Simulation summary

trigonal titanium chromium selenide (Ti5CrSe6) (space group P-31m) | PBEsol (remark: doubtful: the cell and its end members may not have kept one structure) | energy of mixing from TiSe and CrSe in the P63/mmc structure 30.19 meV/atom
trigonal titanium chromium selenide (TiCr5Se6) (space group P-31m) | LDA (remark: doubtful: it includes the strain energy of another functional's geometry) | energy of mixing from TiSe and CrSe in the P63/mmc structure 20.32 meV/atom